We ran r2SCAN on Y8Se3 (R-3m) and found that its lattice constant a is 3.847 Å, its lattice constant c is 75.36 Å, its density is 4.889 g/cm³ and its mean distance to the nearest neighbour is 3.124 Å.
We ran HSE06+D3 on delta-GaSe ([1-100] axis strained uniaxially by +2.4%) and found that its lattice constant a is 3.823 Å, its lattice constant c is 32.52 Å, its density is 4.870 g/cm³, its mean distance to the nearest neighbour is 2.456 Å, its shortest distance from Se to its first shell of neighbours is 2.461 Å and its longest distance from Se to its first shell of neighbours is 2.481 Å. In experiments on unstrained GaSe (phase not stated), the density is 5.03 g/cm³ (298 K). In experiments on unstrained GaSe (δ, P63mc), a = 3.755, c = 31.99 Å (single crystal, X-ray diffraction).
We ran HSE06+D3 on Pt5S8Se2 (P-3m1) ([1-100] axis strained uniaxially by +3%) and found that its lattice constant a is 3.639 Å, its lattice constant c is 25.35 Å, its density is 8.090 g/cm³, its mean distance to the nearest neighbour is 2.399 Å, its shortest distance from Pt to its first shell of neighbours is 2.380 Å and its longest distance from Pt to its first shell of neighbours is 2.484 Å.
When MAX-phase GaTi2C (biaxially strained by -1.5% in the (11-20) plane) is calculated with r2SCAN, the lattice constant a is 3.042 Å, the lattice constant c is 13.16 Å, the density is 5.527 g/cm³, the mean distance to the nearest neighbour is 2.261 Å, the shortest distance from C to its first shell of neighbours is 2.088 Å and the longest distance from C to its first shell of neighbours is 2.109 Å. Experiment gives unstrained GaTi2C (MAX phase, P63/mmc) a = 3.07, c = 13.52 Å.